Computed values

At the r²SCAN level, Nb2Pd9Pt in P4/mmm shows an ε_2 at 3 eV excluding the intraband (Drude) term of 23 and an ε_2 at 5 eV excluding the intraband (Drude) term of 6.0.